| Crystal | Symmetry | Functional | Remark | Result |
|---|---|---|---|---|
| lithium orthovanadate | Pmn2₁, No. 31 | r²SCAN | signs depend on the cell's orientation | Pockels coefficient (r13) -0.61 pm/V; Pockels coefficient (r51) -0.58 pm/V; Pockels coefficient (r42) -0.46 pm/V; Pockels coefficient (r33) 0.27 pm/V; Pockels coefficient (r23) -0.25 pm/V |
| Ba5Si2N6 | P212121 | r²SCAN | signs depend on the cell's orientation | Pockels coefficient (r63) 1.61 pm/V; Pockels coefficient (r41) 1.57 pm/V; Pockels coefficient (r52) 1.22 pm/V |